Relaxed structures from a DFT study of Ti on Ge's site at the 90° Shockley partial in Ge (Fd-3m)

They can include metastable forms and reference structures, such as a clean host or a free molecule. Learned potentials proposed many of the starting structures, and made any amorphous part.

The defect in the dipole's cell (Ge575Ti), relaxed in r2SCAN:
576
Lattice="19.6782 -19.7375 0.0104 21.9969 19.7375 -0.0297 0 0 16.0607" pbc="T T T"
Ge 22.781 -16.016 0.008
Ge 22.693 -13.558 0.008
Ge 18.043 -12.744 0.006
Ge 24.972 -12.692 0.01
Ge 11.004 -10.31 0.007
Ge 18.018 -10.276 0.007
Ge 24.949 -10.249 0.011
Ge 20.342 -9.453 0.01
Ge 20.375 -6.991 0.015
Ge 27.275 -6.993 0.013
Ge 15.732 -6.163 0.005
Ge 22.699 -6.165 0.016
Ge 29.578 -6.192 0.038
Ge 8.614 -6.144 0.004
Ge 15.836 -3.692 0.009
Ge 22.806 -3.706 0.021
Ge 3.828 -2.875 0.012
Ge 18.21 -2.882 0.013
Ge 25.136 -2.879 0.023
Ge 18.526 -0.429 0.02
Ge 25.386 -0.424 0.017
Ge 1.12 0.416 0.013
Ge 20.861 0.417 0.008
Ge 7.671 2.921 -0.005
Ge 21.153 2.87 0.013
Ge 28.168 2.857 0.008
Ge 14.358 3.02 0.023
Ge 30.616 3.531 -0.004
Ge 23.498 3.704 0.015
Ge 16.662 3.762 0.012
Ge 30.645 6.049 -0.003
Ge 16.724 6.197 0.011
Ge 23.611 6.166 0.006
Ge 19.028 7.005 0.004
Ge 25.953 6.976 0.008
Ge 25.984 9.445 -0.003
Ge 12.161 9.464 -0.008
Ge 19.05 9.453 0
Ge 14.464 10.249 0.022
Ge 21.353 10.283 -0.008
Ge 28.318 10.259 0.003
Ge 21.317 12.74 -0.017
Ge 28.292 12.738 -0.011
Ge 23.621 13.566 -0.018
Ge 23.522 16.027 -0.025
Ge 29.63 -3.749 0.058
Ge 31.934 -2.995 0.134
Ge 3.489 -0.411 0.071
Ge 27.72 0.426 0.061
Ge 7.948 0.452 0.069
Ge 14.444 12.679 0.052
Ge 13.928 0.642 0.282
Ge 32.415 -0.619 0.544
Ge 11.606 0.65 1.308
Ge 34.726 -0.62 1.659
Ge 11.042 3.003 1.845
Ge 12.2 -6.085 1.941
Ge 12.236 -3.578 1.876
Ge 39.332 0.414 1.932
Ge 8.715 7.069 1.942
Ge 17.032 -16.858 1.997
Ge 19.329 -16.018 2.01
Ge 19.229 -13.56 2.01
Ge 26.123 -13.525 2.001
Ge 14.498 -12.802 2.007
Ge 21.532 -12.733 2.013
Ge 14.5 -10.304 2.005
Ge 21.502 -10.276 2.014
Ge 28.379 -10.247 1.991
Ge 16.839 -9.467 2.018
Ge 30.692 -9.493 2.011
Ge 9.84 -9.442 2.017
Ge 23.805 -9.439 2.019
Ge 30.691 -7.076 2.023
Ge 16.876 -6.987 2.025
Ge 23.835 -6.988 2.023
Ge 9.846 -6.93 2.007
Ge 19.222 -6.173 2.025
Ge 26.144 -6.169 2.019
Ge 5.034 -3.686 2.025
Ge 19.329 -3.706 2.033
Ge 26.238 -3.716 2.03
Ge 35.214 -2.999 1.981
Ge 21.677 -2.876 2.03
Ge 7.356 -2.824 2.038
Ge 14.682 -2.817 1.994
Ge 21.927 -0.417 2.037
Ge 24.273 0.425 2.023
Ge 4.261 2.888 2.009
Ge 17.721 2.876 2.023
Ge 24.64 2.873 2.024
Ge 34.161 3.518 1.974
Ge 20.043 3.703 2.024
Ge 27.028 3.679 2.035
Ge 6.506 3.77 1.979
Ge 13.271 3.9 2.003
Ge 34.153 6.041 1.978
Ge 27.12 6.15 2.019
Ge 20.149 6.161 2.013
Ge 13.299 6.306 2.016
Ge 29.493 6.909 2.024
Ge 15.611 7.03 2.018
Ge 22.468 6.995 2.013
Ge 29.51 9.418 2.005
Ge 15.616 9.456 2.025
Ge 22.502 9.457 2.004
Ge 17.907 10.279 2.006
Ge 24.823 10.281 2.002
Ge 17.869 12.723 1.996
Ge 24.797 12.748 1.994
Ge 20.154 13.558 1.99
Ge 27.118 13.582 1.995
Ge 20.05 16.01 1.971
Ge 22.327 16.85 1.977
Ge 21.992 19.31 1.972
Ge 32.98 -6.288 2.095
Ge 32.965 -3.869 2.137
Ge 28.547 -2.913 2.066
Ge 15.181 -0.384 2.093
Ge 28.774 -0.449 2.054
Ge 4.665 0.437 2.078
Ge 17.499 0.419 2.052
Ge 31.699 2.743 2.088
Ge 7.081 -0.353 2.193
Ge 31.094 0.329 2.362
Ge 11.743 -0.356 3.612
Ge 35.754 0.349 3.757
Ge 11.133 -2.765 3.911
Ge 38.169 -0.437 3.897
Ge 9.885 3.856 3.865
Ge 9.872 6.28 3.926
Ge 20.506 -16.85 4.017
Ge 22.785 -16.01 4.025
Ge 15.725 -13.586 4.009
Ge 22.688 -13.559 4.021
Ge 18.046 -12.752 4.017
Ge 24.975 -12.727 4.019
Ge 11.008 -10.306 4.02
Ge 18.022 -10.285 4.02
Ge 24.939 -10.284 4.021
Ge 20.344 -9.461 4.023
Ge 27.232 -9.465 4.007
Ge 13.336 -9.431 4.004
Ge 20.379 -6.999 4.027
Ge 27.238 -7.038 4.023
Ge 13.354 -6.925 3.984
Ge 29.547 -6.305 4.026
Ge 22.699 -6.166 4.03
Ge 8.685 -6.055 4.025
Ge 15.717 -6.132 4.03
Ge 29.575 -3.9 4.046
Ge 36.333 -3.765 4.012
Ge 22.805 -3.708 4.033
Ge 15.792 -3.65 4.042
Ge 8.671 -3.533 4.019
Ge 3.8 -2.884 4.02
Ge 18.188 -2.866 4.044
Ge 25.126 -2.881 4.033
Ge 3.465 -0.421 4.022
Ge 25.35 -0.424 4.034
Ge 1.133 0.424 3.984
Ge 27.663 0.389 4.032
Ge 35.484 2.819 3.951
Ge 14.293 2.911 3.989
Ge 21.16 2.874 4.035
Ge 7.619 3.019 4.014
Ge 16.608 3.705 4.025
Ge 23.507 3.707 4.033
Ge 37.805 3.682 3.97
Ge 16.702 6.156 4.022
Ge 23.62 6.174 4.021
Ge 32.999 6.921 3.998
Ge 19.011 6.98 4.018
Ge 25.963 6.993 4.022
Ge 12.16 7.073 4.021
Ge 19.041 9.432 4.008
Ge 12.156 9.492 4.029
Ge 26.001 9.47 4.011
Ge 14.472 10.239 4.039
Ge 21.343 10.271 4.01
Ge 28.344 10.294 4.005
Ge 21.31 12.729 3.998
Ge 28.34 12.792 3.997
Ge 16.723 13.528 4.01
Ge 23.611 13.556 3.997
Ge 23.504 16.014 3.984
Ge 18.901 16.85 3.977
Ge 18.493 -0.412 4.112
Ge 14.037 0.447 4.072
Ge 20.859 0.42 4.079
Ge 28.164 2.821 4.06
Ge 30.61 3.572 4.126
Ge 30.645 6.078 4.069
Ge 14.458 12.66 4.065
Ge 31.81 -3.016 4.157
Ge 8.047 0.63 4.298
Ge 31.252 -0.661 4.669
Ge 10.357 0.641 5.343
Ge 28.965 -0.644 5.806
Ge 34.922 -0.446 5.893
Ge 39.346 0.411 5.909
Ge 10.919 2.983 5.874
Ge 17.015 -16.863 6.013
Ge 19.318 -16.028 6.025
Ge 19.223 -13.567 6.028
Ge 26.121 -13.509 6.042
Ge 14.555 -12.741 6.018
Ge 21.528 -12.741 6.031
Ge 14.53 -10.262 6.009
Ge 21.494 -10.284 6.034
Ge 28.387 -10.256 6.009
Ge 23.798 -9.456 6.029
Ge 30.687 -9.458 6.045
Ge 9.84 -9.442 6.029
Ge 16.864 -9.446 6.025
Ge 16.896 -6.977 6.027
Ge 23.822 -7.007 6.037
Ge 9.846 -6.937 6.029
Ge 19.239 -6.166 6.034
Ge 26.128 -6.2 6.031
Ge 12.195 -6.09 6.009
Ge 26.195 -3.763 6.041
Ge 5.015 -3.708 6.019
Ge 19.35 -3.705 6.039
Ge 12.223 -3.587 5.987
Ge 28.498 -3.019 6.034
Ge 21.7 -2.871 6.044
Ge 35.18 -2.917 6.002
Ge 7.317 -2.82 6.015
Ge 4.264 2.901 6.023
Ge 17.704 2.871 6.04
Ge 24.642 2.879 6.045
Ge 13.229 3.746 6.005
Ge 20.035 3.699 6.037
Ge 27.015 3.687 6.047
Ge 34.32 3.665 6.001
Ge 6.516 3.794 6.042
Ge 34.233 6.142 6.001
Ge 13.265 6.192 6.015
Ge 20.143 6.16 6.029
Ge 27.114 6.16 6.036
Ge 8.731 7.049 5.962
Ge 15.578 6.977 6.028
Ge 22.466 6.988 6.028
Ge 29.469 6.967 6.043
Ge 15.604 9.412 6.035
Ge 22.5 9.451 6.018
Ge 29.5 9.455 6.022
Ge 17.9 10.245 6.014
Ge 24.821 10.273 6.018
Ge 17.878 12.688 5.999
Ge 24.79 12.739 6.006
Ge 20.155 13.557 6.002
Ge 27.109 13.563 6.004
Ge 20.064 16.015 5.987
Ge 22.343 16.854 5.993
Ge 22.034 19.32 5.961
Ge 30.687 -7.037 6.055
Ge 32.989 -6.271 6.075
Ge 32.966 -3.849 6.116
Ge 14.636 -2.815 6.075
Ge 6.797 -0.382 6.124
Ge 22.001 -0.42 6.07
Ge 4.49 0.433 6.057
Ge 17.32 0.428 6.118
Ge 24.343 0.425 6.068
Ge 31.997 2.802 6.107
Ge 14.893 -0.346 6.215
Ge 32.646 0.39 6.346
Ge 10.225 -0.388 7.622
Ge 10.852 -2.801 7.917
Ge 28.018 0.359 7.926
Ge 36.05 0.383 7.882
Ge 9.886 3.844 7.915
Ge 20.499 -16.854 8.036
Ge 22.781 -16.016 8.04
Ge 15.738 -13.562 8.033
Ge 22.693 -13.558 8.04
Ge 18.056 -12.734 8.039
Ge 24.973 -12.691 8.041
Ge 11.012 -10.292 8.039
Ge 18.026 -10.267 8.04
Ge 24.95 -10.248 8.04
Ge 13.35 -9.452 8.02
Ge 20.349 -9.447 8.042
Ge 27.252 -9.43 8.017
Ge 13.382 -6.964 8
Ge 20.384 -6.984 8.048
Ge 27.278 -6.989 8.037
Ge 15.737 -6.157 8.036
Ge 22.711 -6.158 8.048
Ge 8.614 -6.143 8.035
Ge 36.343 -3.802 7.976
Ge 8.528 -3.666 8.025
Ge 15.839 -3.688 8.04
Ge 3.828 -2.875 8.043
Ge 18.214 -2.878 8.046
Ge 25.569 -0.427 8.015
Ge 38.35 -0.435 7.956
Ge 1.118 0.416 8.048
Ge 28.233 2.832 8.016
Ge 35.529 2.822 8.011
Ge 7.669 2.921 8.025
Ge 21.157 2.872 8.048
Ge 30.644 3.601 8.047
Ge 37.829 3.708 8.009
Ge 16.659 3.763 8.043
Ge 30.658 6.1 8.031
Ge 16.722 6.198 8.041
Ge 23.612 6.166 8.04
Ge 9.864 6.267 7.972
Ge 33.007 6.942 8.008
Ge 12.161 7.046 8.019
Ge 19.026 7.007 8.035
Ge 25.954 6.976 8.043
Ge 25.984 9.447 8.03
Ge 12.159 9.47 8.029
Ge 19.05 9.455 8.029
Ge 14.471 10.23 8.04
Ge 21.352 10.285 8.023
Ge 28.318 10.264 8.033
Ge 21.317 12.742 8.014
Ge 28.291 12.742 8.019
Ge 16.735 13.501 7.997
Ge 23.621 13.57 8.014
Ge 23.522 16.03 8.007
Ge 18.909 16.835 7.992
Ge 29.584 -6.188 8.061
Ge 22.822 -3.696 8.056
Ge 29.633 -3.745 8.073
Ge 25.16 -2.868 8.05
Ge 3.487 -0.411 8.104
Ge 18.534 -0.426 8.06
Ge 20.875 0.418 8.054
Ge 7.944 0.451 8.099
Ge 14.355 3.02 8.054
Ge 23.504 3.704 8.051
Ge 14.459 12.653 8.051
Ge 31.946 -2.996 8.162
Ge 13.921 0.642 8.313
Ge 32.502 -0.638 8.592
Ge 11.6 0.65 9.34
Ge 34.795 -0.644 9.692
Ge 12.235 -3.577 9.906
Ge 11.04 3.003 9.876
Ge 17.039 -16.856 10.04
Ge 19.334 -16.015 10.046
Ge 19.233 -13.556 10.045
Ge 26.124 -13.521 10.033
Ge 14.511 -12.788 10.04
Ge 21.537 -12.729 10.046
Ge 14.508 -10.293 10.037
Ge 21.508 -10.27 10.047
Ge 28.38 -10.241 10.022
Ge 16.846 -9.46 10.05
Ge 9.842 -9.437 10.05
Ge 9.846 -6.926 10.038
Ge 26.163 -6.159 10.049
Ge 12.201 -6.082 9.972
Ge 35.244 -3.032 9.999
Ge 14.681 -2.816 10.024
Ge 24.391 0.411 10.023
Ge 39.352 0.416 10.001
Ge 4.261 2.89 10.041
Ge 24.67 2.867 10.045
Ge 27.062 3.646 10.047
Ge 34.193 3.551 10.011
Ge 6.506 3.773 10.011
Ge 13.269 3.899 10.034
Ge 27.134 6.13 10.038
Ge 34.17 6.065 10.011
Ge 20.146 6.164 10.043
Ge 13.298 6.304 10.047
Ge 15.61 7.03 10.049
Ge 22.466 6.997 10.042
Ge 8.716 7.073 9.975
Ge 29.51 9.43 10.036
Ge 22.501 9.459 10.035
Ge 17.908 10.278 10.036
Ge 24.822 10.283 10.033
Ge 17.871 12.72 10.026
Ge 24.796 12.75 10.026
Ge 20.155 13.557 10.022
Ge 27.117 13.582 10.028
Ge 20.053 16.008 10.008
Ge 22.33 16.851 10.013
Ge 22.006 19.312 10.022
Ge 30.687 -9.478 10.051
Ge 23.813 -9.432 10.05
Ge 30.694 -7.052 10.057
Ge 16.882 -6.98 10.056
Ge 23.847 -6.98 10.055
Ge 33.007 -6.342 10.094
Ge 19.229 -6.167 10.056
Ge 33.009 -3.943 10.12
Ge 5.033 -3.686 10.058
Ge 19.338 -3.7 10.064
Ge 26.251 -3.706 10.066
Ge 21.69 -2.87 10.059
Ge 28.577 -2.903 10.099
Ge 7.355 -2.825 10.07
Ge 15.177 -0.384 10.122
Ge 22 -0.417 10.055
Ge 28.931 -0.443 10.085
Ge 4.664 0.438 10.112
Ge 17.492 0.423 10.081
Ge 31.75 2.797 10.107
Ge 17.719 2.879 10.054
Ge 20.041 3.707 10.052
Ge 29.495 6.926 10.058
Ge 15.617 9.455 10.054
Ge 7.08 -0.353 10.224
Ge 31.394 0.364 10.475
Ge 11.741 -0.356 11.643
Ge 35.706 0.319 11.833
Ge 11.132 -2.765 11.941
Ge 38.141 -0.441 11.945
Ge 9.884 3.857 11.896
Ge 15.719 -13.593 12.043
Ge 13.336 -9.431 12.035
Ge 27.257 -9.429 12.039
Ge 13.354 -6.925 12.015
Ge 1.142 0.428 12.03
Ge 35.471 2.797 11.996
Ge 14.292 2.909 12.018
Ge 7.619 3.019 12.045
Ge 23.514 3.703 12.047
Ge 37.792 3.673 12.006
Ge 23.623 6.17 12.044
Ge 9.872 6.28 11.957
Ge 32.997 6.921 12.031
Ge 19.009 6.983 12.049
Ge 25.968 6.984 12.039
Ge 19.039 9.435 12.041
Ge 26.004 9.463 12.035
Ge 21.341 10.272 12.041
Ge 28.344 10.294 12.039
Ge 21.307 12.729 12.032
Ge 28.34 12.792 12.03
Ge 16.726 13.52 12.042
Ge 23.609 13.556 12.03
Ge 23.502 16.013 12.02
Ge 18.898 16.849 12.011
Ge 20.512 -16.845 12.053
Ge 22.792 -16.001 12.058
Ge 22.696 -13.547 12.054
Ge 18.041 -12.755 12.05
Ge 24.986 -12.71 12.051
Ge 11.009 -10.306 12.052
Ge 18.021 -10.287 12.052
Ge 24.958 -10.259 12.054
Ge 20.345 -9.461 12.054
Ge 20.383 -6.998 12.057
Ge 27.275 -6.985 12.059
Ge 22.706 -6.164 12.061
Ge 29.596 -6.229 12.08
Ge 8.684 -6.056 12.057
Ge 15.716 -6.131 12.06
Ge 29.674 -3.781 12.108
Ge 36.335 -3.778 12.052
Ge 22.809 -3.707 12.064
Ge 15.792 -3.649 12.071
Ge 8.67 -3.533 12.051
Ge 3.799 -2.885 12.054
Ge 18.188 -2.864 12.07
Ge 25.136 -2.882 12.066
Ge 32.043 -2.921 12.11
Ge 3.47 -0.421 12.06
Ge 18.502 -0.411 12.127
Ge 25.422 -0.436 12.068
Ge 14.034 0.447 12.101
Ge 20.874 0.419 12.08
Ge 27.774 0.369 12.102
Ge 28.198 2.821 12.085
Ge 21.166 2.873 12.056
Ge 16.606 3.709 12.056
Ge 30.645 6.082 12.092
Ge 16.7 6.161 12.055
Ge 12.16 7.073 12.051
Ge 12.157 9.492 12.059
Ge 14.474 10.235 12.071
Ge 14.461 12.653 12.098
Ge 30.631 3.582 12.157
Ge 8.048 0.63 12.328
Ti 30.46 -1.006 12.38
Ge 10.358 0.642 13.374
Ge 34.692 -0.483 13.907
Ge 39.328 0.405 13.945
Ge 10.92 2.983 13.904
Ge 17.008 -16.868 14.046
Ge 14.526 -12.771 14.048
Ge 14.516 -10.284 14.039
Ge 28.387 -10.254 14.04
Ge 12.194 -6.093 14.039
Ge 12.223 -3.589 14.017
Ge 35.174 -2.92 14.034
Ge 7.318 -2.821 14.046
Ge 34.247 3.595 14.031
Ge 13.231 3.744 14.034
Ge 34.2 6.089 14.03
Ge 13.267 6.189 14.043
Ge 8.731 7.05 13.992
Ge 22.501 9.448 14.046
Ge 17.898 10.247 14.049
Ge 24.823 10.268 14.044
Ge 17.872 12.689 14.039
Ge 24.791 12.735 14.035
Ge 20.15 13.557 14.036
Ge 27.109 13.562 14.036
Ge 20.054 16.015 14.024
Ge 22.335 16.854 14.026
Ge 22.023 19.32 13.996
Ge 19.312 -16.029 14.057
Ge 19.222 -13.568 14.06
Ge 26.122 -13.506 14.072
Ge 21.528 -12.739 14.062
Ge 21.498 -10.28 14.064
Ge 16.852 -9.459 14.055
Ge 30.684 -9.458 14.071
Ge 9.839 -9.447 14.061
Ge 23.804 -9.446 14.061
Ge 16.889 -6.986 14.056
Ge 23.833 -6.995 14.069
Ge 30.693 -7.035 14.101
Ge 9.845 -6.94 14.06
Ge 32.992 -6.283 14.113
Ge 19.233 -6.172 14.062
Ge 26.144 -6.179 14.069
Ge 32.966 -3.871 14.147
Ge 5.016 -3.709 14.051
Ge 19.344 -3.71 14.065
Ge 26.218 -3.737 14.071
Ge 21.692 -2.874 14.07
Ge 28.521 -2.921 14.106
Ge 14.636 -2.815 14.104
Ge 21.987 -0.421 14.075
Ge 32.222 0.106 14.147
Ge 4.498 0.434 14.09
Ge 17.323 0.427 14.137
Ge 24.32 0.43 14.064
Ge 31.932 2.641 14.106
Ge 4.268 2.902 14.054
Ge 17.706 2.871 14.067
Ge 24.636 2.882 14.066
Ge 20.037 3.698 14.06
Ge 27.009 3.688 14.061
Ge 6.518 3.796 14.073
Ge 20.144 6.159 14.056
Ge 27.113 6.158 14.057
Ge 15.577 6.984 14.064
Ge 22.468 6.985 14.053
Ge 29.47 6.956 14.074
Ge 15.599 9.422 14.076
Ge 29.5 9.446 14.055
Ge 28.889 -0.468 14.215
Ge 6.802 -0.383 14.156
Ge 14.896 -0.347 14.24
Ge 10.229 -0.388 15.653
Ge 10.853 -2.801 15.947
Ge 35.937 0.354 15.853
Ge 9.888 3.844 15.945
Ge 13.341 -9.464 16.049
Ge 27.25 -9.432 16.049
Ge 13.377 -6.972 16.029
Ge 36.32 -3.793 16.023
Ge 38.271 -0.438 15.964
Ge 35.496 2.797 16.027
Ge 37.801 3.693 16.034
Ge 9.865 6.267 16.001
Ge 32.988 6.916 16.035
Ge 12.163 7.042 16.044
Ge 16.724 13.51 16.037
Ge 18.888 16.839 16.024
Ge 20.499 -16.855 16.064
Ge 15.723 -13.578 16.06
Ge 8.53 -3.667 16.055
